Compound & Symmetry & Theory & Theoretical E$_{gap}$ [eV] \\
\hline
cubic RuZr$_6$Br$_{15}$ & Im-3m & HSE06 & 0.18 \\